Compound	Theory	Number of 5d electrons per iridium atom in filled states	Centre of gravity of the occupied Ir 5d states with respect to the Fermi energy [eV]	Number of 5s electrons per tin atom in filled states	Centre of gravity of the occupied Sn 5s states with respect to the Fermi energy [eV]	Number of 5p electrons per tin atom in filled states	Centre of gravity of the occupied Sn 5p states with respect to the Fermi energy [eV]
alpha-IrSn₄	r2SCAN	8.1	-3.07	1.5	-7.21	2.5	-3.65